Calculated properties

Task: estimate the RPBE//r²SCAN+rVV10 result for the etch step (*O)SiF3 + H(g) → *OH + SiF3(g) (H• breaking the last Si-O back bond, from the O side; once the site has reacted with 2 HF) on amorphous SiO2 slab terminated with OH at an areal density of 4.1 nm⁻² (pre-reaction Si–F 1.56/1.57/1.57 Å, Si–O 1.60 Å at the reacting Si, 1.60 Å bond cleaved, 1.45 nm² in-plane cell) (remark: not checked against measurements; one patch of a glass that a learned potential made; one site of one small amorphous model; the surface is metastable, as it has a lower form).
Answer: initial-state adsorption energy E_ad (negative for binding) 0.09 eV and reaction energy ΔE_r (free reactants → free products) 0.17 eV

Q: What does HSE06 (relaxed in HSE06) + transition-state theory with r²SCAN prefactors give for H at an interstitial site in amorphous In-Hf oxide (In:Hf = 5:1 at. ratio) (averaged over sites) (remark: a learned potential made the glass; not checked against measurements; only 7 of 18 sites gave a value; in r2SCAN it would probably ionise first at some sites; a larger cell would probably lower r2SCAN's barrier at some sites)?
A: The log10(rate/s⁻¹) at T = 100 °C, hydroxyl formation from H bound to metal, lowest-barrier hop, defect charge -1 is 2.7, the log10(rate/s⁻¹) at T = 250 °C, hydroxyl formation from H bound to metal, lowest-barrier hop, defect charge -1 is 5.6 and the log10(rate/s⁻¹) at T = 400 °C, hydroxyl formation from H bound to metal, lowest-barrier hop, defect charge -1 is 7.2.

Task: estimate the DD-r²SCAN result for a sodium atom occupying a gallium lattice site in zinc blende GaAs (space group F-43m) (lowest-energy configuration for each charge state) (remark: the spin is unsure).
Answer: relaxation volume of the defect with charge 0 13.9 Å³, (dE_f/dε_∥)_min over orientations, (001) biaxial strain, tension positive, q = 0 -102 meV/%, largest (most positive or least negative) strain derivative of the formation energy among defect orientations, (001) biaxial tension, q = 0 -60 meV/%, strain derivative of the defect formation energy for uniaxial stress along [110] (tensile strain positive), charge state 0, minimum over defect orientations -61 meV/% and highest slope of formation energy vs. tensile strain among defect orientations, uniaxial stress along [110], charge 0 -30 meV/%

Q: What does ωB97M-V without VV10//ωB97X-D3(BJ) give for gaseous Al(OH)(Me-amd)2 (name: bis(N,N'-dimethylacetamidinato)(hydroxo)aluminium)?
A: The μ_tot is 3.79 D.

Q: What does r2SCAN give for a hafnium atom occupying an aluminum lattice site neighboring an interstitial hydrogen atom in rhombohedral AlLaO3 (space group R-3c) (charge 0, C1 symmetry, local vibrational mode: the 2nd highest of 3 found about its light atoms)?
A: The kinetic energy distribution (KED) fraction for the H atom in the defect is 0.98 and the polar angle θ of the displacement relative to c (defect H) is 60 °.

Task: estimate the PBEsol result for N at a vacancy of Cu near Cu on Al's site in Cu2Al3 (space group P-3m1) (replacing one 1a Al atom) (remark: not checked against measurements; may depend on the cell's size).
Answer: formation energy relative to the N_i–V_Al pair, vacancy on the 1an Al site -1.29 eV

Task: estimate the HSE06-D3(BJ)//r²SCAN+rVV10 with a ωB97M-V cluster correction result for the etch step (*Ge)(*GeH)2GeH + F(g) → (*Ge)(*GeH)2Ge• + HF(g) (F• taking H) on Ge(110) capped by a monolayer of H, one on each topmost Ge (in-plane supercell area: 1.36 nm2) (remark: r2SCAN+rVV10 missed its lab check on barriers; a lower path may exist; no saddle was found; semilocal DFT tends to lower or remove radicals' barriers).
Answer: overall activation energy with desorption included, taken as the largest climb from any state to a later one 0.14 eV

Q: What does r2SCAN give for InAs (space group F-43m) (tensile axis ∥ [211], all other σ_ij = 0)?
A: The strain perpendicular to both the pulling direction and [01-1] at 1% axial extension is -0.2 %, the strain perpendicular to both the pulling direction and [01-1] at 2.5% axial extension is -0.5 %, the strain perpendicular to both the pulling direction and [01-1] at 5% axial extension is -1.0 %, the strain perpendicular to both the pulling direction and [01-1] at 7.5% axial extension is -1.5 %, the strain perpendicular to both the pulling direction and [01-1] at 10% axial extension is -2.2 % and the strain perpendicular to both the pulling direction and [01-1] at 12.5% axial extension is -2.7 %.